DFT results

formula, symmetry, case, theory, distance from Al to its farthest first-shell neighbor [Å], lattice strain Δd/d_0 of the (001) planes [%]
ordered In0.5Ga0.25Al0.25P0.75Sb0.25, "Cm, monoclinic", +2% biaxial strain in the (001) plane, HSE, 2.625, -1.997